Al4P3As (Amm2) was studied in PET-OMat-S (machine-learned potential), where its bulk elastic modulus equals 79 GPa.
CdAg2GeSe4 (#121) was studied in DFT-PBE, where its bulk elastic modulus equals 47 GPa.
ReSSe (#164) was studied in PBE+D3(BJ), where its bulk elastic modulus equals 55 GPa.
ZrN (Fm-3m) (on the lattice of TiN) was studied in PET-OMAD-S (machine-learned potential), where its bulk elastic modulus equals 655 GPa. Experiment gives unstrained ZrN (cubic rocksalt, Fm-3m) a bulk modulus of 249 GPa.
ordered Sc0.5In0.5N (#166) was studied in DFT-PBE, where its bulk elastic modulus equals 179 GPa.
Within DFT (LDA), Be3MgO4 (Pm) is found to have a bulk elastic modulus of 192 GPa.
Within PET-OMat-S (machine-learned potential), NbCrN2 (P3m1) is found to have a bulk elastic modulus of 196 GPa.
Within DFT-PBEsol, AlGa2As3 (#119) is found to have a bulk elastic modulus of 70 GPa.
Within MACE-MPA-0 (machine-learned potential), La2GaAlO6 (P4/mmm) is found to have a bulk elastic modulus of 196 GPa.
MoTi (#221) was studied in DFT-PBE, where its bulk elastic modulus equals 172 GPa.
Heusler AlRu2Nb was studied in DFT-PBEsol, where its bulk elastic modulus equals 251 GPa.
Within DFT-PBEsol, AlInScN3 (#156) is found to have a bulk elastic modulus of 213 GPa.
GeS (#160) was studied in MACE-MPA-0 (machine-learned potential), where its bulk elastic modulus equals 46 GPa. In experiments on GeS (alpha-SnS type, Pnma), the bulk modulus is 40.7 GPa.
ordered Cd0.25Hg0.75S0.25Te0.75 (#25) was studied in Stillinger-Weber (force field), where its bulk elastic modulus equals 48 GPa.
Within PET-OMat-S (machine-learned potential), Ni2AlCo (#160) is found to have a bulk elastic modulus of 163 GPa.
GaLiTe2 (#160) was studied in MACE-MPA-0 (machine-learned potential), where its bulk elastic modulus equals 27 GPa.
TaV5CN5 (P3m1) was studied in PET-OMAD-S (machine-learned potential), where its bulk elastic modulus equals 289 GPa.
Within MACE-MPA-0 (machine-learned potential), Ti3Ta2Ru4Cu (P4mm) is found to have a bulk elastic modulus of 192 GPa.
Within PET-OMat-S (machine-learned potential), ordered CoPdSi0.5Ge0.5 (#6) is found to have a bulk elastic modulus of 164 GPa.
Within DFT-PBE, Cu (#225) is found to have a bulk elastic modulus of 139 GPa. Experiment gives it a bulk modulus of 140 GPa (cold-drawn).
MoTa2Si6 (#21) was studied in MACE-MPA-0 (machine-learned potential), where its bulk elastic modulus equals 264 GPa.
Within rigid-ion Morse (force field), ordered Ba0.8Sr0.2O (#139) is found to have a bulk elastic modulus of 59 GPa.
Within DFT (r2SCAN), ordered Sc0.25Ga0.25Al0.5N (#123) is found to have a bulk elastic modulus of 241 GPa.
Within DFT-PBEsol, Cr3Ge2 (P-6m2) is found to have a bulk elastic modulus of 195 GPa.